Simulation summary

| Formula | Space group | Functional | Remark | Density of states within about 0.4 eV of the Fermi level [states/eV per atom] |
|---|---|---|---|---|
| Sn7Si5 | P3m1 | PBEsol | doubtful: the k-mesh, or the interpolation on it, may be too coarse | 0.200 |